DFT results

Crystal; System; Theory; Remark; Spacing between cation layers 1 and 2 (counted from the surface, mean of both faces) [Å]; Spacing between cation layers 2 and 3 (counted from the surface, mean of both faces) [Å]; Spacing between cation layers 3 and 4 (counted from the surface, mean of both faces) [Å]
slab model of the monoclinic ZrO2 (-101) surface (P21/c, free-standing, 7 cation layers); uncovered surfaces; r2SCAN+rVV10; not checked against measurements; 1.744; 1.840; 1.974